DFT results

Within PBEsol ΔSCF on HSE06 geometries, an O atom (bonded to 1 Si at 1.65 Å and 2 Hf at 2.07 to 2.27 Å; 0.1 Å into the amorphous SiO2 from the interface) in a stack of amorphous Hf0.5Zr0.5O2 film on amorphous SiO2 (remark: atoms' shifts narrowly missed their lab check; one small model of the interface; includes this model's interface dipole) is found to have a core-level O 1s binding-energy shift (relative to the mean line inside the amorphous Hf0.5Zr0.5O2) of 0.98 eV, an initial-state part of the O 1s shift (relative to the mean line inside the amorphous Hf0.5Zr0.5O2) of 0.20 eV and a final-state (screening) part of the O 1s shift (relative to the mean line inside the amorphous Hf0.5Zr0.5O2) of 0.78 eV.
the gas-phase ion-pair formation e⁻ + Bi(OMe)2 → Bi(OMe)⁻ + OCH3⁺ (rearranged) + e⁻ was studied in CCSD(T)//ωB97X-D3(BJ) (remark: not checked against measurements), where its thermochemical threshold energy at 0 K equals 8.11 eV.
the gas-phase dissociative electron attachment e⁻ + aniline → Ph⁻ + NH2 was studied in CCSD(T)//ωB97X-D3(BJ) (remark: not checked against measurements), where its thermochemical threshold energy at 0 K equals 3.28 eV.
Within DD-PBE0 on HSE06 geometries, interstitial Ta (Ta(i)) in diamond cubic silicon (Fd-3m, no. 227) (charge 0, spin 1/2, about C3v symmetry, nucleus: Si with 4 Si at 2.35 to 2.48 Å and 1 Ta at 2.73 Å, 2.73 Å from the atom with the most spin, mean of 3 alike) (remark: sensitive to the k-mesh) is found to have a net spin on the atom (in its Voronoi cell) of 0.070 electrons.
Within ωB97M-V//PBE0-D3(BJ) in PySCF, the gas-phase reaction CH3N(CH3)CH2CHNCH3 → HN(CH3)2 + CH2CHNCH2 (remark: this method missed its lab check on main-group barriers) is found to have an activation enthalpy at 298 K (one step) of 311.4 kJ/mol.
interstitial oxygen in amorphous indium gallium zinc oxide (In:Ga:Zn = 1:3:2) (site with a peroxo group for q = 0, binding Ga (1.87 Å) and two Zn (2.06, 2.44 Å) through one O, and two Zn (1.94, 1.99 Å) through the other) was studied in DD-PBE0 (remark: a learned potential made the glass; not checked against measurements, and a related check on crystals missed; a single hole may be bound too weakly; one site in one model), where its effective correlation energy U equals -1.46 eV.
the reaction Al(CH3CH(CH2)CH3)3* + TiI4* → Al(CH3CH(CH2)CH3)3I* + TiI3* on Al-terminated Al3Ti(110) was studied in rev-vdW-DF2, where its Ti-I distance in the transition state (breaking bond) equals 3.54 Å, its Al-I distance in the transition state (forming bond) equals 3.14 Å, its magnitude of the transition state's imaginary frequency (rigid slab) equals 25 cm-1, its net Bader charge on the adsorbate in the transition state equals -1.58 e and its zero-point correction to the forward barrier equals -0.02 eV.
An O atom (in a molecule with no bond to the surface; bonded to C; one of 2 alike) of intact adsorbed CoCp(CO)2 on hydroxylated α-cristobalite SiO2(101) (single silanols, 4.9 OH/nm²) (areal coverage of 0.61 per square nanometer) was studied in r2SCAN ΔSCF on r2SCAN+rVV10 geometries (remark: not checked against measurements), where its core-level O 1s binding-energy shift (relative to O bonded to C in gaseous CoCp(CO)2) equals 0.39 eV, its initial-state part of the O 1s shift (relative to O bonded to C in gaseous CoCp(CO)2) equals 0.98 eV and its final-state (screening) part of the O 1s shift (relative to O bonded to C in gaseous CoCp(CO)2) equals -0.59 eV.
Within transition-state theory on r2SCAN+rVV10, H2 adsorbed on a full inhibitor layer of bis(dimethylamino)dimethylsilane (bound by SiMe2(NMe2)2 → SiC4H12N* + C2H6N*; 1.1 per nm²) on bare (100) face of TiN (1.78 nm² periodic slab, gas held at 10 Pa) (remark: this method missed its lab check on layers' densities and losses) is found to have a log10 of the equilibrium fractional coverage by the intact molecule, ignoring reactions (250 °C) of -10.2.
Within PBEsol on r2SCAN+rVV10 geometries, perovskite SrTiO3 with 1 Zr for Ti in 4 formula units ((001) film clamped to the lattice of SrMoO3, space group P1, pseudocubic axes a ≤ b) (remark: not checked against measurements; for one orientation of the dopants) is found to have a mean Born effective charge of Sr along a of 2.52 e, a mean Born effective charge of Sr along b of 2.52 e, a mean Born effective charge of Sr along c of 2.58 e, a mean Born effective charge of Zr along a of 6.46 e, a mean Born effective charge of Zr along b of 6.47 e and a mean Born effective charge of Zr along c of 6.54 e.
Interstitial H (H(i)) in zinc blende SiGe (an ordered alloy, charge 0, spin 1/2, about C3v symmetry, nucleus: Ge with 4 Si at 2.38 to 2.41 Å and 1 H at 2.69 Å, 3.86 Å from the atom with the most spin, mean of 3 alike) was studied in r2SCAN on HSE06 geometries (remark: this charge is never the stable one; probably depends on the cell's size; sensitive to the k-mesh; the isotropic part lacks core polarization), where its isotropic ⁷³Ge hyperfine coupling a equals -4.09 MHz and its axial ⁷³Ge hyperfine coupling b (A∥ = a + 2b) equals -1.15 MHz.
NO on Mo(110) with one threefold-hollow O per two surface Mo atoms in a (2×1) arrangement (molecular adsorbate, areal density 0.89 nm⁻²) was studied in RPBE (remark: a bond of the surface opens), where its shortest bond from adsorbate N to surface Mo equals 2.03 Å.
intermetallic BaHg (Pm-3m, no. 221) (geometry optimized at the r²SCAN level) was studied in PBEsol, where its ballistic conductance per area (across the (001) plane) equals 0.475 ×10¹⁵ S/m², its ballistic conductance per area (across the (110) plane) equals 0.509 ×10¹⁵ S/m² and its ballistic conductance per area (across the (111) plane) equals 0.533 ×10¹⁵ S/m².
the gas-phase reaction YI3 → YI2 + I was studied in a collision-limit estimate on r2SCAN-D4//PBE0-D3(BJ) (remark: not checked against measurements), where its log10 of an upper bound on the high-pressure rate constant in s⁻¹ (200 °C) equals -24.2, its log10 of an upper bound on the high-pressure rate constant in s⁻¹ (300 °C) equals -17.0 and its log10 of an upper bound on the high-pressure rate constant in s⁻¹ (400 °C) equals -11.9.
Within r2SCAN+rVV10, the reaction Zr* + F* + Hacac(g) → Zr(acac)* + HF(g) at a top Zr atom (originally bonded to 6 F) on amorphous ZrF4 (lateral cell area of 1.39 nm²) (remark: not checked against measurements; one site of one small amorphous model) is found to have a reaction energy of the ligand's uptake of -0.72 eV.
Within PBEsol, the 180° domain wall on (11-20) in R3c LiNbO3 (Y wall, +2% biaxial strain perpendicular to the polar axis) (remark: not checked against measurements) is found to have a wall energy of 132.6 mJ/m², a barrier for the whole wall to move one step of 32.4 mJ/m² and a change in polarization across the wall of 153.6 μC/cm².
CH3NHC adsorbed on Cu(111) was studied in RPBE//rev-vdW-DF2 (remark: the same calculation in rev-vdW-DF2 missed its lab check), where its formation energy (against CH4(g), NH3(g) and H2(g)) equals 3.93 eV.
Within DD-r2SCAN, Si incorporated on the N sublattice (SiN) in wurtzite aluminum nitride (total magnetic moment 0 μB for q = +5 and 1 μB for q = +4, metastable configuration at q = +4) (remark: the same atoms are lower as another defect; it has rearranged away from the named sites; one charge is never the lowest (negative U); an unsure charge correction; such values missed their lab check) is found to have a vertical emission energy if radiative (electron capture at charge +5) of 2.64 eV, a vertical photoionization energy (electron release from charge +4) of 6.39 eV, a vertical emission energy if radiative (hole capture at charge +4) of 0.26 eV and a vertical photoionization energy (hole release from charge +5) of 4.01 eV.
the gas-phase dissociation TiCp(OH)3 → TiCp(OH)2 + OH was studied in r2SCAN-D4//ωB97X-D3(BJ) (remark: not checked against measurements), where its bond dissociation energy at 0 K equals 4.17 eV.
An O atom (bonded to 2 Hf at 1.96 to 1.97 Å with an angle of 132°; 0.8 Å from the defect's centre; 2.8 Å into the amorphous HfO2 from the electrode's outer plane) at an O vacancy (2.1 Å into the amorphous HfO2 from the electrode's outer plane) in a stack of TiN(001)/a-HfO2/TiN(001) stack with 5.2 extra O atoms per nm² was studied in LAK ΔSCF on r2SCAN geometries (remark: atoms' shifts narrowly missed their lab check; one small model of the interface; the stack has a lower, rebuilt form; includes a wider rearrangement of the stack; atoms move off their sites; the oxide's binding energies are probably too high), where its core-level O 1s binding energy (from the Fermi level, calibrated to one measured line) equals 529.77 eV.
Within ωB97M-V/SMD//B3LYP-D4, the Si(NH2)3-NHSiH3 + 2 HF reaction in water (Si–N cleavage, silicon nitride cluster model) (with 3 extra waters treated explicitly, 1 mol L⁻¹ preassembled etchant, via an associative path other than the lowest path identified) (remark: this method missed its lab check; ωB97M-V's Si-N barriers are far below those from measured etch rates) is found to have a Gibbs energy barrier at 25 °C (largest rise from the reactants or any minimum reached first) of 46.7 kJ/mol.
Within ωB97M-V//ωB97X-D3(BJ), the reactant complex of the gas-phase ligand exchange Pt(MeCp)(CH3)3 + AlI3 → Pt(MeCp)(CH3)2I + Al(CH3)I2 (multiplicity = 1) (remark: not checked against measurements) is found to have an enthalpy at 298 K relative to the separated reactants of -97.6 kJ/mol.
An In atom (bonded to 6 O; 2.60 Å from the defect) at interstitial H (charge +1; as a hydroxyl; nearest metals Ga at 2.5 Å, In at 2.6 Å, In at 2.8 Å, Zn at 2.8 Å and Ga at 2.8 Å) in amorphous InGaZnO4 was studied in r2SCAN (remark: not checked against measurements; a learned potential made the glass; without the cell's charged background, about 0.2 eV higher per unit of positive charge; with the core hole its sign may differ), where its initial-state In 1s binding-energy shift (relative to its element's mean in the defect-free film) equals 0.11 eV and its initial-state In 1s binding-energy shift (relative to the same atom without the defect) equals 0.32 eV.
Within r2SCAN, a Zn atom (bonded to 3 O; to 4 O without the defect; 2.41 Å from the defect) at an O vacancy holding two H (charge +2; as one H on metal and a hydroxyl; the missing O was bonded to 2 Ga and 1 Zn; nearest metals Ga at 1.4 Å, Zn at 1.9 Å, Ga at 2.3 Å, Zn at 3.6 Å and Zn at 3.6 Å) in Ga-Zn-O in the amorphous phase (Ga:Zn at. ratio 1:5) (remark: not checked against measurements; a learned potential made the glass; includes a lasting rearrangement of the glass; without the cell's charged background, about 0.2 eV higher per unit of positive charge; with the core hole its sign may differ) is found to have an initial-state Zn 1s binding-energy shift (relative to its element's mean in the defect-free film) of 0.51 eV and an initial-state Zn 1s binding-energy shift (relative to the same atom without the defect) of 0.50 eV.
Within r2SCAN+rVV10, an N atom (in C4H10NSi; bonded to 2 C and Si) of reacted SiH3(NEt2) (split into C4H10NSi (on Ir) and 3 × H (on Ir)) on adsorbate-free Ir(111) (areal coverage of 0.98 per square nanometer) (remark: other products may be lower) is found to have a shortest bond length N-C of 1.46 Å, a longest bond length N-C of 1.47 Å, a bond length N-Si of 1.69 Å and a height above the adsorbate-free surface's top heavy atom of 3.5 Å.
Within r2SCAN+rVV10, HCl adsorption on fluorinated bixbyite In2O3(111), F coverage 10.1 nm⁻² (molecular adsorbate, areal density 0.56 nm⁻²) (remark: one of several forms of this termination; at best metastable, as a reacted form is lower in r2SCAN+rVV10) is found to have a deformation energy of the surface of 0.08 eV, a deformation energy of the adsorbate of 0.01 eV, an interaction energy of the deformed adsorbate and surface of -0.56 eV, a nonlocal dispersion term of the adsorption energy of -0.15 eV, a zero-point energy change on adsorption of 0.06 eV and a highest harmonic wavenumber of the adsorbate of 2743 cm-1.
Within r2SCAN, a Si dangling bond (backed by three Si, a centre of the Pb family) near the interface of SiO2 on Si0.75Ge0.25(110) coherently strained to Si (0.7 Å into the Si0.75Ge0.25 from interface 2, total charge +1, reaction: Si-H + H on an anion → bare Si + H2) (remark: one path at one site in one model; the H2 is bound to the site; the same calculation in HSE06 missed its lab check) is found to have an energy of the initial state relative to the neutral dangling bond alone, H2 in the gas and a hole at the valence edge of Si0.75Ge0.25 of -0.02 eV, an energy of the transition state relative to the neutral dangling bond alone, H2 in the gas and a hole at the valence edge of Si0.75Ge0.25 of 0.44 eV and an energy of the final state relative to the neutral dangling bond alone, H2 in the gas and a hole at the valence edge of Si0.75Ge0.25 of 0.31 eV.
a freestanding ZrO2 membrane with (001) faces and 6 cation layers, derived from the polar oIII polymorph (Pca2_1) (P ∥ c, 2 H2O(ads) per face and 1 H⁺ transferred (+ face → − face) per 27 Å² cell) was studied in r2SCAN+rVV10 (remark: not checked against measurements), where its mean bond length of O bound to 3 cations (at the polarization's negative face) equals 2.11 Å, its mean Bader charge of O bound to 3 cations (at the polarization's negative face) equals -1.32 e, its mean bond length of O bound to 4 cations (at the polarization's negative face) equals 2.20 Å, its mean Bader charge of O bound to 4 cations (at the polarization's negative face) equals -1.35 e, its mean bond length of OH bound to 1 cation (at the polarization's negative face) equals 2.16 Å and its mean Bader charge of OH bound to 1 cation (at the polarization's negative face) equals -0.70 e.
the gas-phase dissociative ionization e⁻ + ScO(OH) → Sc(OH)⁺ + O + 2 e⁻ was studied in ωB97M-V//ωB97X-D3(BJ) (remark: not checked against measurements; unsure, as CCSD(T) disagrees), where its thermochemical threshold energy at 0 K equals 12.70 eV.
Within optB88-vdW//rev-vdW-DF2, adsorbed SiHI2 on tetragonal MoSi2(112) (Si termination, 12.1 O/nm² preadsorbed) (simulation cell of 1.24 nm² in the surface plane) (remark: the same calculation in rev-vdW-DF2 missed its lab check on clean surfaces; the surface itself rearranges; the layer has a lower arrangement that the search missed; may include a further rebuilding of the surface) is found to have a formation energy (against HI(g), SiH4(g) and H2(g)) of -2.31 eV.
the gas-phase reaction SiH2Cl2 + CH3OH → SiH2ClOCH3 + HCl was studied in ωB97M-V//ωB97X-D3(BJ), where its Eckart tunneling factor at the highest transition state (100 °C) equals 1, its Eckart tunneling factor at the highest transition state (200 °C) equals 1, its Eckart tunneling factor at the highest transition state (300 °C) equals 1 and its Eckart tunneling factor at the highest transition state (400 °C) equals 1.
Within PBE0-D3(BJ)//ωB97X-D3(BJ), gaseous WHF4⁻ (triplet, anion of: tetrafluorohydridotungsten) (remark: the singlet is spin-contaminated, so the true gap is probably about twice this) is found to have an electronic energy of the singlet relative to the triplet of 0.40 eV.